Calculated properties

HSE06 gives interstitial oxygen close to the interface of o-HfO₂(100) with amorphous SiO₂ (on the a-SiO₂ side, 1.2 Å from interface 1, bonds: 2 O at charge +2, 1 Hf and 1 Si at charge -2) (remark: one site in one model; not converged with the cell's size; this method missed its lab check) a CTL (0/-2) relative to the o-HfO₂ VBM of 2.49 eV, a trap depth ε(0/-2) below the o-HfO₂ CBM of 3.54 eV, a thermodynamic transition level ε(0/-2) relative to the valence band maximum of amorphous SiO₂ of 3.03 eV and an E_c − E(0/-2), amorphous SiO₂ of 4.44 eV.